Calculations on CCC on the (111) surface of rhodium with rev-vdW-DF2 yield a Bader charge on the adsorbate (net) of -0.75 e, an adsorption-induced work function shift Δφ for a surface area of 1.01 nm² per adsorbate of 0.03 eV and a harmonic ν<sub>max</sub> of the adsorbate of 1392 cm^-1.